Simulation summary

crystal, space group, case, functional, remark, result, experiment
orthorhombic InCsBr3, "Imm2, orthorhombic", -, r2SCAN+rVV10, -, calculated electronic band gap 3.08 eV, -
orthorhombic Cd3ZnBa2Ge4, "C222, orthorhombic", -, PBEsol, -, compression modulus 55 GPa, -
K2SrMgBi2, P-4m2, -, PBEsol, -, compression modulus 18 GPa, -
IrPdCuGa, F-43m, -1% biaxial strain in the (001) plane, PET-MAD-S 1.6 (machine-learned potential), -, minimum optical phonon frequency ω_min at the Γ point (imaginary modes negative) 142.3 cm-1, -
rhombohedral Al2O3, "R3m, rhombohedral", -, LDA, -, calculated electronic band gap 4.23 eV, Al2O3 (phase not stated): band gap 8.7 eV (approximate value)
monoclinic PtHfLi4O6, "C2, monoclinic", -, QSGW, -, calculated electronic band gap 5.32 eV, -
Hf3TiC2N2, Cmmm, -, HISS+SOC, -, average DOS within approximately ±0.2 eV of the Fermi level 0.219 states/eV per atom, -
tetragonal Al2GaAs3, "I-4m2, tetragonal", "under biaxial strain of +2.4% in the (110) plane, other dimensions fixed", HSE06, -, calculated lowest direct band-gap energy E_dir 1.822 eV, -
cubic perovskite ZrBaO3, -, -, PBEsol, -, minimum optical phonon frequency ω_min at the Γ point (imaginary modes negative) 88.81 cm-1; mean clamped-ion dielectric constant 4.934; direction-averaged n(0) 2.221; extraordinary minus ordinary refractive index 0.000, electronic permittivity 4
hexagonal Ag5Ca, "P6/mmm, hexagonal", -, PBEsol, -, electron-phonon resistivity at 300 K 6.0 μΩ cm, -
Sr2NbO4, I4/mmm, -, HSE06, without LO-TO splitting, highest-frequency Γ mode without LO–TO splitting 611 cm-1, -
tetragonal ZnAgCuGeS4, "I-4, tetragonal", -, HISS, without LO-TO splitting, highest-frequency Γ mode without LO–TO splitting 399 cm-1, -
Co2PdSn4, R-3m, +0.75% biaxial strain in the (0001) plane, PBEsol, -, mean atomic volume 18.6 Å³/atom, -
Zn3Se2Te, P3m1, -, optPBE-vdW, -, calculated electronic band gap 0.38 eV, -
orthorhombic InAu4Lu, "Cmmm, orthorhombic", -, WC, -, average DOS within approximately ±0.2 eV of the Fermi level 0.332 states/eV per atom, -
orthorhombic B5N3P2, "Imm2, orthorhombic", -, PBEsol, -, ΔEf -0.61 eV atom⁻¹, -